compound	space group	case	method	result
calcium metaniobate (CaNb₂O₆)	Pbcn, No. 60	start: r²SCAN	GW (G0W0 from r2SCAN)	computed band gap 5.8 eV
LaHf₃N₄ (lanthanum hafnium nitride)	P6₃/mmc, No. 194	-	r2SCAN meta-GGA	density ρ 11.76 g/cm^3; energy above the lowest-energy combination of other phases 42 meV/atom; cohesive energy of the solid 7.14 eV/atom; total DOS at the Fermi energy 0.30 per eV per atom
zirconium(IV) nitride (Zr₃N₄)	Pnma, No. 62	Mgᵢ	r2SCAN meta-GGA	volume occupied by a single inserted Mg atom 10.9 Å3; change in total magnetization of the cell upon insertion of one Mg atom 0.00 μ_B
Ca-Ir-Ga compound CaIrGa₃	Pm3̄m, No. 221	(110) slab	the study of adsorption in HSE06 (starting from r2SCAN's structures)	HSE06 adsorption energy of S -1.965 eV